DFT results

Within rev-vdW-DF2, a 2D sheet of TaS₂ (2L, θ = 180°, S atop S) is found to have an electron work function of 5.29 eV.